First-principles data

- IrFe5 (C2/m, monoclinic): r2SCAN electronic density of states near the Fermi level (within about 0.2 eV) 0.509 states/eV per atom, spin polarization P close to the Fermi level -20.32 %, maximum site-projected spin moment 2.949 μB
- MgRuGa (Pmmm): HSE06 electronic density of states near the Fermi level (within about 0.2 eV) 0.321 states/eV per atom, Fermi velocity averaged over the Fermi surface 7.070 10⁵ m/s, arithmetic mean of the Voigt and Reuss shear moduli 56.43 GPa, Young's modulus (Voigt–Reuss–Hill average) 144.5 GPa, Voigt-Reuss-Hill Poisson ratio ν_VRH 0.281, speed of sound (longitudinal, polycrystalline) 5.543 km/s